First-principles data

compound  case  functional  remark  log₁₀(r(TiN(100))/r(Si₃N₄)), T = 150 °C  log₁₀(r(TiN(100))/r(Si₃N₄)), T = 250 °C  log₁₀(r(TiN(100))/r(Si₃N₄)), T = 350 °C
clean TiN(100) vs. amorphous Si₃N₄ (4.3 NH₂/nm², 4.3 NH/nm²)  initial uptake of RuO4 after the inhibitor HCOOH (100 Pa; a full layer wherever it stays), precursor at 10 Pa  transition-state theory on rev-vdW-DF2//r2SCAN+rVV10 (no better than guessing on published processes)  this method missed its lab check on sticking probabilities; first steps on ideal surfaces, not a film's selectivity; one patch of a glass that a learned potential made; the slab has a lower form; this approach missed its lab check on selectivity; uptake on Si3N4 may be too low  4.6  3.6  3.0